Sn7Ge (I-42m) by DFT (LDA) (remark: doubtful: it includes the strain energy of another functional's geometry) → ΔH_mix from the I41/amd end members Sn and Ge 12.70 meV per atom